OH-terminated monoclinic HfO$_{2}$($\bar{1}$11) (2.3 terminal and 2.3 bridging OH nm⁻²), tetrakis(dimethylamido)hafnium adsorbed on a full inhibitor layer of aniline (bound by aniline + OH* → C6H6N* + H2O; 4.6 per nm²), less one molecule per cell,, 1.31 nm² cell, gas at 10 Pa
functional: transition-state theory on rev-vdW-DF2//r2SCAN+rVV10
remark: not checked against measurements; with estimated vibrations
log10 θ$_{eq}$ of the intact molecule at 250 °C, neglecting reactions: -10.2